* Ta3ReC2 (P4mm, no. 99): r²SCAN root mean square Fermi velocity 4.96 10⁵ m/s, a-axis plasma frequency 5.29 eV, plasma frequency along the b axis 5.29 eV, Drude plasma frequency for E ∥ c 5.33 eV
* CdZn3Se2S2 (P-4m2, no. 115): HSE calculated band gap E_g 2.28 eV
* Ta6O (C2/c, no. 15): r²SCAN volume 16.3 Å3/atom
* GaSeCl (P3m1, no. 156), (0001) face: r²SCAN+rVV10 (remark: may be polar) surface energy per unit area 0.21 J/m2